Computed values

According to B3LYP-D4/C-PCM, the first intermediate in the aqueous cleavage of the Ge-O bond of Ge(OH)3-OH by HF (3 further explicit waters, etchant at 1 mol/L, associative path; at this point: adduct) has an angle θ between the newly formed bond and the bond to the leaving group (LG) of 177 deg.